DFT results

Within r2SCAN, the (11-20) surface of Ga2PSb in P3m1 (10.2 Å film) is found to have a mean distance to the nearest neighbour of 2.440 Å, a distance between the film's outermost nuclei of 9.195 Å and a shortest distance between two atoms of 2.274 Å.
The (11-20) surface plane of Ga2AgAu4La in R-3m, No. 166 (film thickness 11.1 Å) was studied in HSE06 (remark: doubtful), where its density of states within about 0.2 eV of the Fermi level equals 0.361 states/eV per atom.
HgBe3Te4 in P-43m, No. 215 was studied in HSE06, where its bulk modulus equals 55 GPa.
Within r2SCAN+rVV10, Cl substituting for Br (next to 1 Ca and 2 Pb) in a sheet of PbCa2Br6 (1-in-18 replacement) is found to have an ionization energy of 7.4 eV.